Calculated properties

L12 Al3Sc Σ5 (310)[001] symmetric tilt boundary with Cu replacing Sc, 0.95 solute atoms per nm² by DFT-PBEsol (remark: not checked against measurements) -> segregation energy from the same sort of site in bulk Al3Sc (negative if bound) (most stable site) -0.91 eV